crystal; space group; case; theory; volume [Å³/atom]
TiTaNbMo6; P312; +1.5% biaxial strain in the (0001) plane; DFT (r2SCAN); 16.3